Computed values

According to DFT-r2SCAN, TaW2Mo3 [P4/mmm] has a permittivity at 633 nm (ε1) of -2.0 and a permittivity at 633 nm (ε2) of 23.
At the DFT-r2SCAN level, orthorhombic YV6Ge6 [Immm] shows a permittivity at 633 nm (ε1) of 3.6 and a permittivity at 633 nm (ε2) of 16.